Simulation summary

crystal	symmetry	system	functional	remark	result
surface reaction between Zn(C₂H₅)₂F* and WOF₃* giving WO(C₂H₅)F₃* and Zn(C₂H₅)F* on tungsten (110)	-	-	harmonic transition-state theory on rev-vdW-DF2	this method missed its lab check on barriers; an adsorbate has partly split; the path's real top is probably higher; only an estimate, as no saddle converged	log₁₀(k_1/s⁻¹), forward step, per site with θ = 1 for each adsorbed reactant, T = 200 °C 3.1; log₁₀(k_1/s⁻¹), forward step, per site with θ = 1 for each adsorbed reactant, T = 300 °C 4.7; log₁₀(k_1/s⁻¹), forward step, per site with θ = 1 for each adsorbed reactant, T = 400 °C 5.9; base-10 logarithm of the per-site reverse rate constant in s⁻¹ at 300 °C and unit coverages 6.2
rutile titanium dioxide	No. 136	defect pair of a missing O atom and a Mg atom occupying a Ti lattice site, charge 0, atom: Mg with 5 O at 1.94 to 2.03 Å, part of the defect	DFT-r2SCAN	-	QTAIM atomic charge of Mg in the ground state 1.68 e
hcp Co	P63/mmc	Pd on Co's site next to a vacancy of Co, in the lowest form on its migration path	DFT-PBEsol	-	site-projected magnetic moment at the solute, μ_solute 0.3 Bohr magnetons; defect-induced magnetic moment change ΔM -2.1 Bohr magnetons
surface reaction between RhCl(PF₃)₂* and Al(CH₃)₂* giving Al(CH₃)₂Cl* and Rh(PF₃)₂* on rhodium (100)	-	-	harmonic transition-state theory on optB88-vdW//rev-vdW-DF2	the same calculation in rev-vdW-DF2 missed its lab check on barriers; a bond is so stretched that an adsorbate may be little more than its pieces	log₁₀(k_1/s⁻¹), forward step, per site with θ = 1 for each adsorbed reactant, T = 200 °C 9.9; log₁₀(k_1/s⁻¹), forward step, per site with θ = 1 for each adsorbed reactant, T = 300 °C 10.3; log₁₀(k_1/s⁻¹), forward step, per site with θ = 1 for each adsorbed reactant, T = 400 °C 10.5